r2SCAN predicts that a Ni substitutional on Co (Ni_Co) in Co2EuP2 (I4/mmm) (1 in 10) (remark: doubtful: it relaxed to a cell whose proportions differ from the given one's by over 8%) has a substitution energy of -0.08 eV.
r2SCAN predicts that Ge substituting for Cu in chalcopyrite CuAlS2 (I-42d) (1 in 10) has a substitution energy of 3.54 eV.
r²SCAN+rVV10 gives In substituting for Sn in Hf2SnS3Se3 (P3m1) (1 in 4) a substitution energy of 0.46 eV.
r²SCAN+rVV10 predicts that a S substitutional on As (S_As) (site 2 of 5) in Al5InAs5Sb (Pm) (1 in 20) has a substitution energy of 0.22 eV.